Computed values

Within r2SCAN, ScRhS3 (C2/m) is found to have a formation energy per atom of -1.33 eV per atom.
Within r2SCAN, Ti₄CoS₈ (C2/m) is found to have a formation energy per atom of -1.43 eV per atom.
AlF₃ (P2₁3) was studied in r2SCAN, where its formation energy per atom equals -3.74 eV per atom. When AlF3 (R-3c) is measured, the formation enthalpy is -356.3 kcal/mol (298 K).
Within HSE06, KClO₄ (F4̄3m) is found to have a formation energy per atom of -0.59 eV per atom. Experimentally, KClO4 (Pnma) has a formation enthalpy of -432.75 kJ/mol, or -0.74753 eV/atom (298 K).